Relaxed structures from a DFT study of these cases:
- HfCl4 adsorbed on a full inhibitor layer of phenol (bound by phenol → C6H5O* + H*; 1.7 per nm²) on amorphous Si3N4 with 4.3 NH2 and 4.3 NH per nm²
- the reaction N-H* + HfCl4 → N-HfCl3* + HCl at a full inhibitor layer of phenol (bound by phenol → C6H5O* + H*; 1.7 per nm²) on amorphous Si3N4 with 4.3 NH2 and 4.3 NH per nm²
- the reaction [C6H5O]* + HfCl4 → Cl* + [C6H5O]HfCl3 at a full inhibitor layer of phenol (bound by phenol → C6H5O* + H*; 1.7 per nm²) on amorphous Si3N4 with 4.3 NH2 and 4.3 NH per nm²
- HfCl4 adsorbed on a full inhibitor layer of phenol (bound by phenol → C6H5O* + H*; 1.7 per nm²), less one molecule per cell, on amorphous Si3N4 with 4.3 NH2 and 4.3 NH per nm²
- the reaction N-H* + HfCl4 → N-HfCl3* + HCl at a full inhibitor layer of phenol (bound by phenol → C6H5O* + H*; 1.7 per nm²), less one molecule per cell, on amorphous Si3N4 with 4.3 NH2 and 4.3 NH per nm²
- the reaction [C6H5O]* + HfCl4 → Cl* + [C6H5O]HfCl3 at a full inhibitor layer of phenol (bound by phenol → C6H5O* + H*; 1.7 per nm²), less one molecule per cell, on amorphous Si3N4 with 4.3 NH2 and 4.3 NH per nm²

They can include metastable forms and reference structures, such as a clean host or a free molecule. Learned potentials proposed many of the starting structures, and made any amorphous part.

A slab (C12Cl4H40HfN46O2Si31), relaxed in r2SCAN+rVV10 with the first 39 atoms held:
136
Lattice="10.7284 0 0 0.5929 10.8538 0 0 0 27.5" pbc="T T F"
H 2.188 4.547 6
H 5.754 2.33 6.18
H 10.494 4.261 6.169
H 3.997 7.335 6.398
H 6.981 8.052 6.417
H 3.483 2.948 6.589
H 6.258 10.457 6.727
H 5.228 4.859 6.786
Si 1.007 4.577 6.898
H 1.956 8.568 7.009
H 10.335 1.802 7.178
N 3.734 6.919 7.282
Si 5.192 1.868 7.478
N 3.711 2.662 7.536
N 8.811 6.255 7.483
H 2.967 10.382 7.474
N 5.474 0.144 7.553
H 8.732 0.884 7.605
H 11.187 8.916 7.608
N 0.959 6.191 7.706
Si 7.428 7.49 7.714
N 8.138 0.096 7.828
Si 4.791 5.75 7.882
Si 2.231 7.385 7.867
N 10.335 8.554 8.019
N 1.193 3.546 8.275
Si 10.277 6.88 8.401
N 3.258 10.443 8.433
Si 10.619 2.415 8.501
N 6.178 6.616 8.522
Si 6.697 0.455 8.707
N 6.376 2.136 8.839
Si 2.889 3.427 8.774
Si 9.291 9.658 8.783
Si 8.696 4.95 8.914
N 7.897 8.588 8.904
N 9.094 3.269 8.985
N 3.942 4.813 9.137
N 2.371 7.853 9.543
Si 2.225 0.784 9.611
N 0.515 1.174 9.563
Si 3.463 9.244 9.621
Si 7.544 3.026 9.797
N 9.811 5.935 9.785
N 7.263 4.736 9.883
N 3.079 2.224 9.993
Si 6.601 8.903 10.028
N 4.936 8.605 10.053
Si 6.427 6.202 10.215
N 6.995 10.528 10.322
N 9.5 10.709 10.281
Si 10.415 0.343 10.845
N 3.302 10.515 10.812
Si 3.939 5.014 10.851
Si 1.975 6.999 11.106
N 6.991 7.606 11.118
N 5.024 6.214 11.243
N 2.311 5.261 11.276
N 0.824 9.661 11.27
N 8.08 2.595 11.381
H 1.819 9.642 11.425
Si 10.045 5.755 11.46
Si 8.308 10.395 11.476
Si 3.601 2.342 11.656
N 4.553 3.711 11.734
N 0.394 7.048 11.706
Si 4.685 7.861 11.651
H 5.544 3.693 11.918
N 10.557 4.142 11.907
H 7.493 1.986 11.951
N 2.985 7.888 12.215
N 8.994 8.927 12.226
N 10.452 1.305 12.321
Si 9.539 2.791 12.31
Si 10.675 8.605 12.292
Si 4.112 10.536 12.319
N 4.47 1.081 12.391
Si 1.485 4.2 12.435
N 8.751 6.088 12.533
Si 7.948 7.598 12.539
N 2.152 2.579 12.565
N 5.158 9.196 12.658
N 7.206 0.41 12.864
H 8.205 5.312 12.883
Si 1.214 1.263 13.27
N 2.734 10.62 13.401
Si 5.752 1.061 13.518
H 7.845 0.213 13.643
Si 2.406 8.878 13.622
H 5.275 9.026 13.65
N 0.733 8.611 13.833
H 5.292 3.342 13.903
H 7.938 2.984 14.002
N 8.973 3.041 13.997
N 6.007 2.657 14.116
N 1.516 4.757 14.053
N 7.157 7.678 14.062
H 9.193 4.005 14.259
H 0.937 5.545 14.321
H 2.418 4.862 14.507
H 7.041 8.606 14.455
H 11.046 9.168 14.576
H 5.08 6.64 14.699
O 5.472 0.029 14.776
H 7.581 7.089 14.769
N 0.836 1.85 14.923
H 1.168 2.832 14.933
O 3.282 8.513 14.954
H 6.215 2.693 15.113
H 3.846 2.045 15.511
C 4.332 6.431 15.456
Cl 9.584 10.734 15.462
H 1.446 1.343 15.572
C 3.304 7.343 15.671
C 4.773 0.151 15.948
H 5.245 4.609 16.136
C 3.946 1.235 16.225
Hf 9.592 2.146 16.152
C 4.417 5.298 16.261
Cl 10.181 4.444 16.541
H 6.152 9.137 16.635
C 2.351 7.121 16.659
H 1.563 7.849 16.813
C 5.501 9.972 16.868
Cl 7.386 2.496 17.007
C 3.474 5.069 17.257
C 3.26 1.274 17.434
C 2.44 5.98 17.447
H 2.617 2.117 17.653
H 3.562 4.199 17.896
Cl 10.665 1.363 18.086
C 4.798 10.015 18.063
H 1.699 5.806 18.217
C 3.376 0.238 18.352
H 4.899 9.2 18.769
H 2.821 0.273 19.28

A slab (C12Cl4H40HfN46O2Si31), relaxed in r2SCAN+rVV10 with the first 39 atoms held:
136
Lattice="10.7284 0 0 0.5929 10.8538 0 0 0 27.5" pbc="T T F"
H 2.188 4.547 6
H 5.754 2.33 6.18
H 10.494 4.261 6.169
H 3.997 7.335 6.398
H 6.981 8.052 6.417
H 3.483 2.948 6.589
H 6.258 10.457 6.727
H 5.228 4.859 6.786
Si 1.007 4.577 6.898
H 1.956 8.568 7.009
H 10.335 1.802 7.178
N 3.734 6.919 7.282
Si 5.192 1.868 7.478
N 3.711 2.662 7.536
N 8.811 6.255 7.483
H 2.967 10.382 7.474
N 5.474 0.144 7.553
H 8.732 0.884 7.605
H 11.187 8.916 7.608
N 0.959 6.191 7.706
Si 7.428 7.49 7.714
N 8.138 0.096 7.828
Si 4.791 5.75 7.882
Si 2.231 7.385 7.867
N 10.335 8.554 8.019
N 1.193 3.546 8.275
Si 10.277 6.88 8.401
N 3.258 10.443 8.433
Si 10.619 2.415 8.501
N 6.178 6.616 8.522
Si 6.697 0.455 8.707
N 6.376 2.136 8.839
Si 2.889 3.427 8.774
Si 9.291 9.658 8.783
Si 8.696 4.95 8.914
N 7.897 8.588 8.904
N 9.094 3.269 8.985
N 3.942 4.813 9.137
N 2.371 7.853 9.543
Si 2.23 0.784 9.612
N 0.52 1.174 9.561
Si 3.466 9.243 9.621
Si 7.535 3.032 9.801
N 9.816 5.932 9.784
N 7.265 4.74 9.878
N 3.082 2.227 9.996
Si 6.606 8.901 10.032
N 4.938 8.6 10.058
Si 6.427 6.199 10.218
N 6.999 10.528 10.326
N 9.506 10.706 10.28
Si 10.423 0.339 10.841
Si 3.955 5.001 10.843
N 3.306 10.515 10.813
Si 1.98 6.997 11.104
N 6.998 7.6 11.116
N 2.328 5.261 11.281
N 5.028 6.206 11.262
N 0.829 9.657 11.271
N 8.094 2.592 11.375
H 1.822 9.635 11.433
Si 10.053 5.75 11.457
Si 8.313 10.406 11.478
Si 3.627 2.337 11.649
N 4.638 3.663 11.622
N 0.4 7.045 11.705
Si 4.682 7.857 11.654
N 10.572 4.137 11.901
H 7.437 2.118 11.984
N 2.983 7.888 12.217
N 8.996 8.928 12.226
N 10.471 1.306 12.316
Si 9.552 2.785 12.299
H 5.311 3.858 12.346
Si 10.676 8.602 12.289
Si 4.111 10.529 12.322
N 4.469 1.071 12.407
Si 1.5 4.2 12.434
N 8.763 6.086 12.533
Si 7.953 7.594 12.535
N 2.182 2.582 12.578
N 5.16 9.189 12.661
N 7.217 0.406 12.881
H 8.211 5.313 12.878
Si 1.229 1.265 13.267
N 2.734 10.616 13.404
Si 5.752 1.022 13.527
Si 2.405 8.874 13.625
H 7.842 0.176 13.659
H 5.257 9.023 13.655
N 0.732 8.607 13.833
H 7.953 3.007 13.99
N 8.983 3.045 13.988
N 1.516 4.761 14.051
N 7.158 7.653 14.056
N 5.97 2.618 14.158
H 5.121 3.171 14.196
H 9.212 4.009 14.242
H 0.922 5.541 14.309
H 6.995 8.574 14.448
H 2.411 4.887 14.513
H 11.044 9.167 14.573
H 5.101 6.646 14.738
H 7.613 7.089 14.764
O 6.048 10.819 14.767
N 0.844 1.853 14.921
H 1.197 2.826 14.943
O 3.288 8.511 14.955
H 6.334 2.613 15.113
H 3.701 1.868 15.459
C 4.336 6.431 15.476
Cl 9.601 10.748 15.488
H 1.426 1.323 15.574
C 3.3 7.34 15.672
C 4.857 0.134 15.987
Hf 9.606 2.168 16.149
C 3.953 1.16 16.24
H 5.242 4.613 16.175
C 4.406 5.297 16.28
Cl 10.152 4.482 16.511
C 2.327 7.112 16.638
H 1.534 7.837 16.776
H 6.491 9.292 16.77
Cl 7.408 2.496 17.032
C 5.774 10.076 16.984
C 3.442 5.062 17.255
C 2.403 5.971 17.426
C 3.384 1.271 17.503
H 2.68 2.069 17.703
H 3.518 4.191 17.892
Cl 10.729 1.423 18.073
H 1.647 5.794 18.18
C 5.191 10.191 18.237
C 3.697 0.361 18.503
H 5.448 9.477 19.009
H 3.242 0.452 19.481

A slab (C12H40N46O2Si31), relaxed in r2SCAN+rVV10 with the first 39 atoms held:
131
Lattice="10.7284 0 0 0.5929 10.8538 0 0 0 27.5" pbc="T T F"
H 2.188 4.547 6
H 5.754 2.33 6.18
H 10.494 4.261 6.169
H 3.997 7.335 6.398
H 6.981 8.052 6.417
H 3.483 2.948 6.589
H 6.258 10.457 6.727
H 5.228 4.859 6.786
Si 1.007 4.577 6.898
H 1.956 8.568 7.009
H 10.335 1.802 7.178
N 3.734 6.919 7.282
Si 5.192 1.868 7.478
N 3.711 2.662 7.536
N 8.811 6.255 7.483
H 2.967 10.382 7.474
N 5.474 0.144 7.553
H 8.732 0.884 7.605
H 11.187 8.916 7.608
N 0.959 6.191 7.706
Si 7.428 7.49 7.714
N 8.138 0.096 7.828
Si 4.791 5.75 7.882
Si 2.231 7.385 7.867
N 10.335 8.554 8.019
N 1.193 3.546 8.275
Si 10.277 6.88 8.401
N 3.258 10.443 8.433
Si 10.619 2.415 8.501
N 6.178 6.616 8.522
Si 6.697 0.455 8.707
N 6.376 2.136 8.839
Si 2.889 3.427 8.774
Si 9.291 9.658 8.783
Si 8.696 4.95 8.914
N 7.897 8.588 8.904
N 9.094 3.269 8.985
N 3.942 4.813 9.137
N 2.371 7.853 9.543
N 0.512 1.157 9.535
Si 2.223 0.786 9.61
Si 3.47 9.242 9.615
Si 7.543 3.022 9.786
N 9.795 5.961 9.784
N 7.258 4.729 9.868
N 3.056 2.236 10.021
Si 6.609 8.899 10.03
N 4.944 8.603 10.051
Si 6.434 6.193 10.212
N 6.992 10.526 10.337
N 9.496 10.689 10.28
Si 10.407 0.354 10.83
N 3.316 10.515 10.801
Si 3.941 5.004 10.862
Si 1.991 6.991 11.11
N 7.006 7.595 11.11
N 5.03 6.208 11.235
N 2.325 5.257 11.312
N 0.824 9.67 11.263
N 8.061 2.564 11.35
Si 10.059 5.756 11.446
H 1.821 9.651 11.415
Si 8.309 10.393 11.484
Si 4.698 7.853 11.643
Si 3.568 2.351 11.702
N 0.413 7.051 11.718
H 5.557 3.613 11.77
N 4.551 3.709 11.774
N 10.579 4.139 11.81
H 7.47 1.984 11.938
N 3.001 7.883 12.218
N 8.988 8.926 12.249
N 10.436 1.331 12.265
Si 9.521 2.837 12.279
Si 10.676 8.61 12.279
Si 4.137 10.529 12.297
N 4.483 1.086 12.404
Si 1.456 4.19 12.461
N 8.758 6.073 12.51
Si 7.953 7.567 12.532
N 5.189 9.19 12.648
N 2.139 2.576 12.655
N 7.206 0.412 12.896
H 8.519 5.323 13.151
Si 1.16 1.204 13.291
N 2.776 10.599 13.372
Si 5.745 1.052 13.549
H 7.916 0.341 13.624
Si 2.42 8.89 13.597
H 5.243 9.007 13.644
N 0.73 8.653 13.837
N 8.987 3.21 13.868
H 5.46 3.373 13.899
N 1.347 4.819 14.055
N 7.138 7.626 14.054
H 8.03 3.065 14.174
H 1.041 5.781 14.16
N 5.999 2.598 14.269
H 7 8.55 14.446
H 9.545 3.814 14.453
H 11.113 9.361 14.483
H 2.127 4.654 14.679
O 5.455 0.015 14.824
H 5.048 6.583 14.782
H 7.572 7.043 14.758
N 0.535 1.299 14.87
O 3.283 8.493 14.946
H 10.48 1.914 15.043
H 5.938 2.604 15.279
H 3.626 1.929 15.372
C 4.261 6.395 15.504
H 1.156 1.209 15.659
C 3.242 7.332 15.661
C 4.677 0.132 15.938
C 3.764 1.168 16.132
H 5.068 4.536 16.195
C 4.263 5.255 16.299
C 2.227 7.122 16.591
H 1.446 7.866 16.694
H 6.101 9.177 16.722
C 5.402 9.986 16.901
C 3.257 5.036 17.235
C 3.005 1.195 17.298
H 2.299 2.007 17.446
C 2.239 5.974 17.372
H 3.278 4.151 17.858
C 4.626 10.017 18.048
H 1.449 5.816 18.099
C 3.128 0.199 18.258
H 4.725 9.223 18.779
H 2.523 0.225 19.156

A slab (C12Cl4H40HfN46O2Si31), relaxed in r2SCAN+rVV10 with the first 39 atoms held:
136
Lattice="10.7284 0 0 0.5929 10.8538 0 0 0 27.5" pbc="T T F"
H 2.188 4.547 6
H 5.754 2.33 6.18
H 10.494 4.261 6.169
H 3.997 7.335 6.398
H 6.981 8.052 6.417
H 3.483 2.948 6.589
H 6.258 10.457 6.727
H 5.228 4.859 6.786
Si 1.007 4.577 6.898
H 1.956 8.568 7.009
H 10.335 1.802 7.178
N 3.734 6.919 7.282
Si 5.192 1.868 7.478
N 3.711 2.662 7.536
N 8.811 6.255 7.483
H 2.967 10.382 7.474
N 5.474 0.144 7.553
H 8.732 0.884 7.605
H 11.187 8.916 7.608
N 0.959 6.191 7.706
Si 7.428 7.49 7.714
N 8.138 0.096 7.828
Si 4.791 5.75 7.882
Si 2.231 7.385 7.867
N 10.335 8.554 8.019
N 1.193 3.546 8.275
Si 10.277 6.88 8.401
N 3.258 10.443 8.433
Si 10.619 2.415 8.501
N 6.178 6.616 8.522
Si 6.697 0.455 8.707
N 6.376 2.136 8.839
Si 2.889 3.427 8.774
Si 9.291 9.658 8.783
Si 8.696 4.95 8.914
N 7.897 8.588 8.904
N 9.094 3.269 8.985
N 3.942 4.813 9.137
N 2.371 7.853 9.543
N 0.54 1.178 9.547
Si 2.248 0.787 9.617
Si 3.477 9.246 9.623
Si 7.528 3.034 9.803
N 9.791 5.966 9.792
N 7.261 4.742 9.86
N 3.107 2.226 9.995
N 4.948 8.593 10.034
Si 6.608 8.917 10.027
Si 6.425 6.193 10.224
N 7.003 10.54 10.324
N 9.519 10.733 10.26
Si 10.43 0.369 10.83
Si 3.976 4.968 10.847
N 3.332 10.517 10.82
Si 2.004 6.979 11.089
N 6.933 7.629 11.162
N 2.347 5.245 11.299
N 5.027 6.186 11.256
N 0.856 9.682 11.258
N 8.066 2.596 11.383
H 1.854 9.658 11.399
Si 10.028 5.755 11.453
Si 8.324 10.462 11.472
N 4.661 3.638 11.639
Si 4.737 7.848 11.644
Si 3.647 2.309 11.662
N 0.429 7.02 11.739
N 10.568 4.15 11.86
H 7.326 2.428 12.055
N 9.019 8.938 12.125
N 3.001 7.873 12.175
Si 10.669 8.606 12.164
N 10.467 1.326 12.28
Si 9.542 2.795 12.286
H 5.25 3.835 12.44
Si 1.492 4.136 12.36
Si 4.102 10.526 12.363
N 4.478 1.052 12.456
N 2.176 2.552 12.547
N 8.691 6.072 12.483
Si 7.978 7.628 12.531
N 5.016 9.128 12.774
N 7.216 0.358 12.915
Si 1.202 1.282 13.325
H 8.925 5.777 13.435
H 5.803 9.137 13.426
N 2.692 10.584 13.394
Si 5.776 0.995 13.583
Si 2.524 8.851 13.591
H 7.843 0.077 13.695
N 0.72 8.669 13.807
N 9.115 3.067 13.985
N 1.513 4.672 14.045
H 4.108 6.076 13.975
N 7.331 8.009 14.045
H 8.315 3.69 14.08
N 5.989 2.587 14.225
H 1.286 5.652 14.192
H 8.854 2.169 14.409
H 0.481 7.835 14.356
H 11.019 9.458 14.381
H 2.418 4.517 14.486
H 5.115 2.928 14.621
H 6.87 7.339 14.646
H 7.845 8.692 14.593
O 5.996 10.821 14.809
N 0.81 1.855 14.87
C 4.528 6.4 14.921
H 6.644 2.597 15.004
H 5.989 4.839 15.011
O 2.982 8.239 15.018
Cl 9.698 10.556 15.344
H 0.312 1.12 15.394
C 5.578 5.704 15.515
Cl 9.842 5.922 15.48
C 4.039 7.546 15.541
H 3.079 0.964 15.604
Hf 10.804 3.615 15.652
C 5.051 0.267 16.11
C 3.789 0.771 16.399
C 6.128 6.134 16.717
C 4.577 7.985 16.743
H 7.541 10.476 16.864
C 6.558 10.85 17.122
Cl 9.182 2.838 17.178
Cl 1.798 4.212 17.167
H 6.953 5.592 17.163
H 4.178 8.88 17.205
C 5.62 7.277 17.325
C 3.431 0.985 17.725
H 2.447 1.378 17.951
H 6.043 7.633 18.256
C 5.593 0.216 18.441
C 4.327 0.704 18.75
H 6.304 0.006 19.232
H 4.043 0.869 19.781

A slab (C12Cl3H39HfN46O2Si31), relaxed in r2SCAN+rVV10 with the first 39 atoms held:
134
Lattice="10.7284 0 0 0.5929 10.8538 0 0 0 27.5" pbc="T T F"
H 2.188 4.547 6
H 5.754 2.33 6.18
H 10.494 4.261 6.169
H 3.997 7.335 6.398
H 6.981 8.052 6.417
H 3.483 2.948 6.589
H 6.258 10.457 6.727
H 5.228 4.859 6.786
Si 1.007 4.577 6.898
H 1.956 8.568 7.009
H 10.335 1.802 7.178
N 3.734 6.919 7.282
Si 5.192 1.868 7.478
N 3.711 2.662 7.536
N 8.811 6.255 7.483
H 2.967 10.382 7.474
N 5.474 0.144 7.553
H 8.732 0.884 7.605
H 11.187 8.916 7.608
N 0.959 6.191 7.706
Si 7.428 7.49 7.714
N 8.138 0.096 7.828
Si 4.791 5.75 7.882
Si 2.231 7.385 7.867
N 10.335 8.554 8.019
N 1.193 3.546 8.275
Si 10.277 6.88 8.401
N 3.258 10.443 8.433
Si 10.619 2.415 8.501
N 6.178 6.616 8.522
Si 6.697 0.455 8.707
N 6.376 2.136 8.839
Si 2.889 3.427 8.774
Si 9.291 9.658 8.783
Si 8.696 4.95 8.914
N 7.897 8.588 8.904
N 9.094 3.269 8.985
N 3.942 4.813 9.137
N 2.371 7.853 9.543
N 0.542 1.171 9.542
Si 2.252 0.787 9.615
Si 3.484 9.243 9.617
Si 7.524 3.035 9.788
N 9.788 5.965 9.788
N 7.258 4.737 9.86
N 3.102 2.232 10.004
N 4.954 8.588 10.039
Si 6.619 8.904 10.044
Si 6.431 6.195 10.22
N 7.013 10.537 10.335
N 9.529 10.717 10.262
Si 10.445 0.343 10.825
N 3.344 10.518 10.812
Si 3.972 4.991 10.851
Si 1.99 7.012 11.12
N 7.01 7.591 11.116
N 2.357 5.274 11.345
N 5.03 6.206 11.262
N 0.855 9.664 11.276
N 8.061 2.58 11.363
Si 10.035 5.77 11.445
H 1.852 9.635 11.411
Si 8.34 10.446 11.471
N 4.665 3.656 11.634
Si 4.695 7.861 11.648
Si 3.646 2.332 11.668
N 0.409 7.039 11.738
N 10.575 4.15 11.819
H 7.318 2.518 12.05
Si 9.556 2.797 12.224
N 2.996 7.909 12.214
N 8.999 8.949 12.186
N 10.478 1.33 12.263
Si 10.672 8.628 12.274
Si 4.128 10.528 12.341
H 5.236 3.867 12.444
Si 1.479 4.154 12.375
N 4.492 1.073 12.455
N 8.711 6.056 12.507
Si 7.975 7.603 12.528
N 2.182 2.581 12.57
N 5.143 9.18 12.661
N 7.265 0.378 12.934
Si 1.215 1.269 13.3
N 2.741 10.619 13.383
H 8.973 5.79 13.459
H 5.647 9.068 13.532
Si 5.79 0.994 13.563
Si 2.393 8.913 13.624
H 8.403 10.825 13.69
N 0.696 8.776 13.822
N 9.103 3.089 13.917
H 3.938 6.192 13.931
H 8.37 3.793 13.98
N 1.356 4.674 14.08
N 7.294 7.837 14.062
N 5.979 2.571 14.236
H 1.031 5.636 14.178
H 8.705 2.23 14.294
H 5.092 2.909 14.6
H 2.255 4.631 14.56
H 11.108 8.182 14.582
H 7.448 8.688 14.579
H 6.978 7.091 14.664
O 6.084 10.773 14.792
N 0.778 1.782 14.862
H 5.702 4.772 14.92
C 4.367 6.438 14.895
H 6.626 2.622 15.019
O 3.034 8.439 15.047
H 0.779 1.022 15.54
C 5.348 5.635 15.467
H 3.23 1.023 15.617
C 3.975 7.603 15.55
Hf 10.683 3.491 15.656
Cl 9.593 5.728 15.654
C 5.157 0.21 16.096
C 3.93 0.781 16.408
C 5.921 5.96 16.691
C 4.541 7.939 16.779
H 7.613 10.295 16.826
Cl 9.032 2.408 17.009
H 6.692 5.331 17.119
C 6.657 10.731 17.095
Cl 1.584 4.031 17.289
C 5.505 7.116 17.344
H 4.219 8.848 17.272
C 3.605 1.002 17.742
H 2.652 1.454 17.988
H 5.941 7.39 18.297
C 5.73 0.104 18.423
C 4.499 0.661 18.751
H 7.031 10.703 19.201
H 4.24 0.837 19.787

A slab (C12H40N46O2Si31), relaxed in r2SCAN+rVV10 with the first 39 atoms held:
131
Lattice="10.7284 0 0 0.5929 10.8538 0 0 0 27.5" pbc="T T F"
H 2.188 4.547 6
H 5.754 2.33 6.18
H 10.494 4.261 6.169
H 3.997 7.335 6.398
H 6.981 8.052 6.417
H 3.483 2.948 6.589
H 6.258 10.457 6.727
H 5.228 4.859 6.786
Si 1.007 4.577 6.898
H 1.956 8.568 7.009
H 10.335 1.802 7.178
N 3.734 6.919 7.282
Si 5.192 1.868 7.478
N 3.711 2.662 7.536
N 8.811 6.255 7.483
H 2.967 10.382 7.474
N 5.474 0.144 7.553
H 8.732 0.884 7.605
H 11.187 8.916 7.608
N 0.959 6.191 7.706
Si 7.428 7.49 7.714
N 8.138 0.096 7.828
Si 4.791 5.75 7.882
Si 2.231 7.385 7.867
N 10.335 8.554 8.019
N 1.193 3.546 8.275
Si 10.277 6.88 8.401
N 3.258 10.443 8.433
Si 10.619 2.415 8.501
N 6.178 6.616 8.522
Si 6.697 0.455 8.707
N 6.376 2.136 8.839
Si 2.889 3.427 8.774
Si 9.291 9.658 8.783
Si 8.696 4.95 8.914
N 7.897 8.588 8.904
N 9.094 3.269 8.985
N 3.942 4.813 9.137
N 2.371 7.853 9.543
N 0.524 1.152 9.53
Si 2.238 0.785 9.614
Si 3.48 9.244 9.615
Si 7.532 3.029 9.792
N 9.792 5.966 9.782
N 7.26 4.734 9.867
N 3.06 2.24 10.016
N 4.952 8.587 10.023
Si 6.614 8.912 10.035
Si 6.433 6.193 10.219
N 7.011 10.536 10.343
N 9.52 10.674 10.281
Si 10.439 0.323 10.819
Si 3.959 5 10.85
N 3.345 10.52 10.809
Si 1.996 7 11.107
N 6.996 7.609 11.13
N 2.344 5.272 11.325
N 5.035 6.208 11.265
N 0.85 9.646 11.269
N 8.056 2.565 11.368
Si 10.06 5.746 11.435
H 1.843 9.64 11.435
Si 8.333 10.427 11.495
N 4.631 3.666 11.627
Si 4.712 7.869 11.636
Si 3.601 2.357 11.68
N 0.418 7.036 11.722
N 10.578 4.131 11.794
H 7.302 2.673 12.041
N 10.475 1.312 12.249
Si 9.551 2.794 12.249
N 3.01 7.894 12.211
Si 10.699 8.597 12.295
N 9.014 8.928 12.282
Si 4.144 10.549 12.332
N 4.481 1.107 12.448
H 5.244 3.823 12.419
Si 1.46 4.194 12.435
N 8.743 6.057 12.486
Si 7.974 7.575 12.532
N 2.164 2.6 12.641
N 5.132 9.192 12.66
N 7.234 0.344 12.945
Si 1.192 1.237 13.282
H 8.611 5.427 13.265
H 5.786 9.135 13.435
N 2.75 10.618 13.367
Si 5.822 1.136 13.506
Si 2.464 8.898 13.603
H 8.329 10.79 13.727
N 0.776 8.618 13.844
N 9.095 3.13 13.902
N 6.19 2.742 13.955
N 1.281 4.796 14.05
N 7.148 7.754 14.032
H 7.163 3.014 14.114
H 0.974 5.762 14.135
H 3.764 6.168 14.072
H 9.744 3.789 14.326
H 6.526 7.037 14.383
H 9.086 2.302 14.488
H 5.578 3.241 14.583
H 11.138 9.245 14.553
H 2.059 4.659 14.681
H 7.655 8.177 14.795
O 5.466 0.205 14.851
N 0.687 1.435 14.917
O 3.286 8.626 15.005
H 3.556 2.056 15.072
C 3.916 6.305 15.137
H 0.456 2.368 15.229
H 4.392 4.252 15.52
H 1.346 1.029 15.568
C 3.682 7.552 15.715
C 4.834 0.586 15.987
C 3.863 1.587 16.003
C 4.286 5.24 15.952
C 3.879 7.73 17.086
H 6.512 10.004 17.141
C 3.259 1.946 17.203
H 2.514 2.734 17.206
C 5.769 10.792 17.173
C 4.477 5.404 17.318
H 3.707 8.713 17.505
H 4.761 4.559 17.933
C 4.279 6.663 17.876
C 4.561 0.298 18.363
C 3.602 1.307 18.388
H 4.424 6.815 18.94
H 3.126 1.588 19.319
H 5.427 10.641 19.279

A slab (C12Cl4H40HfN46O2Si31), relaxed in r2SCAN+rVV10 with the first 39 atoms held:
136
Lattice="10.7284 0 0 0.5929 10.8538 0 0 0 27.5" pbc="T T F"
H 2.188 4.547 6
H 5.754 2.33 6.18
H 10.494 4.261 6.169
H 3.997 7.335 6.398
H 6.981 8.052 6.417
H 3.483 2.948 6.589
H 6.258 10.457 6.727
H 5.228 4.859 6.786
Si 1.007 4.577 6.898
H 1.956 8.568 7.009
H 10.335 1.802 7.178
N 3.734 6.919 7.282
Si 5.192 1.868 7.478
N 3.711 2.662 7.536
N 8.811 6.255 7.483
H 2.967 10.382 7.474
N 5.474 0.144 7.553
H 8.732 0.884 7.605
H 11.187 8.916 7.608
N 0.959 6.191 7.706
Si 7.428 7.49 7.714
N 8.138 0.096 7.828
Si 4.791 5.75 7.882
Si 2.231 7.385 7.867
N 10.335 8.554 8.019
N 1.193 3.546 8.275
Si 10.277 6.88 8.401
N 3.258 10.443 8.433
Si 10.619 2.415 8.501
N 6.178 6.616 8.522
Si 6.697 0.455 8.707
N 6.376 2.136 8.839
Si 2.889 3.427 8.774
Si 9.291 9.658 8.783
Si 8.696 4.95 8.914
N 7.897 8.588 8.904
N 9.094 3.269 8.985
N 3.942 4.813 9.137
N 2.371 7.853 9.543
N 0.522 1.148 9.533
Si 2.237 0.785 9.608
Si 3.485 9.241 9.607
Si 7.529 3.03 9.795
N 9.795 5.979 9.799
N 7.262 4.736 9.864
N 3.071 2.232 10.001
N 4.955 8.585 10.009
Si 6.616 8.916 10.031
Si 6.43 6.19 10.217
N 7.012 10.539 10.34
N 9.521 10.669 10.285
Si 10.429 0.335 10.828
Si 3.949 5.001 10.849
N 3.339 10.512 10.796
Si 1.993 6.99 11.117
N 6.982 7.612 11.128
N 2.321 5.266 11.296
N 5.03 6.204 11.255
N 0.851 9.66 11.323
N 8.046 2.564 11.371
H 1.855 9.633 11.417
Si 10.045 5.748 11.461
Si 8.324 10.447 11.505
N 4.618 3.674 11.632
Si 4.734 7.863 11.624
Si 3.61 2.35 11.663
N 10.563 4.135 11.817
N 0.426 7.029 11.806
H 7.284 2.657 12.037
N 3.019 7.881 12.21
N 10.453 1.318 12.253
Si 9.529 2.8 12.273
Si 10.68 8.599 12.291
N 9.008 8.927 12.269
Si 4.174 10.564 12.294
N 4.507 1.111 12.411
Si 1.467 4.163 12.417
H 5.197 3.827 12.454
N 8.715 6.061 12.494
Si 7.951 7.584 12.542
N 2.153 2.558 12.588
N 5.131 9.198 12.637
N 7.228 0.356 12.957
Si 1.188 1.23 13.263
H 8.648 5.479 13.32
N 2.775 10.625 13.326
H 5.766 9.115 13.428
Si 5.81 1.139 13.528
Si 2.554 8.924 13.569
H 8.312 10.79 13.748
N 9.051 3.132 13.91
N 0.783 8.752 13.941
N 6.098 2.76 14.006
N 1.407 4.667 14.043
N 7.107 7.789 14.012
H 7.051 3.084 14.161
H 0.544 9.723 14.219
H 1.201 5.612 14.323
H 9.692 3.747 14.405
H 6.629 7.006 14.436
H 8.865 2.317 14.484
H 5.473 3.153 14.698
H 2.078 4.274 14.686
H 7.576 8.331 14.73
O 5.413 0.193 14.827
N 0.663 1.277 14.883
H 3.532 2.071 15.102
H 10.777 1.989 15.238
H 3.79 5.727 15.24
Cl 3.548 8.515 15.309
H 1.343 1.01 15.584
Cl 9.205 9.789 15.762
C 4.743 0.516 15.97
C 3.777 1.518 16.005
Hf 10.873 7.966 16.002
Cl 9.171 6.339 16.206
O 1.485 6.574 16.177
C 3.616 5.497 16.284
H 5.536 4.595 16.598
C 2.411 5.891 16.878
C 4.589 4.871 17.052
H 6.381 9.863 17.066
C 5.622 10.634 17.117
C 3.095 1.777 17.19
H 2.358 2.573 17.216
Cl 0.873 8.967 17.984
C 2.179 5.605 18.225
C 4.331 0.038 18.288
C 3.362 1.035 18.332
C 4.371 4.607 18.398
H 1.241 5.91 18.672
H 5.133 4.113 18.987
C 3.159 4.967 18.974
H 2.822 1.235 19.249
H 5.14 10.306 19.174
H 2.973 4.757 20.021
